MnFeAgGe (F-43m) by PET-OMat-S (machine-learned potential) => stiffness matrix element C11 78.62 GPa, stiffness matrix element C12 84.65 GPa, stiffness matrix element C44 32.26 GPa
Hf2As2S (P-3m1) by PBEsol (remark: doubtful: the cell is unstable against strain in DFT) => stiffness matrix element C11 124.9 GPa, stiffness matrix element C12 32.84 GPa, stiffness matrix element C13 14.91 GPa, stiffness matrix element C33 46.45 GPa, stiffness matrix element C44 -133.3 GPa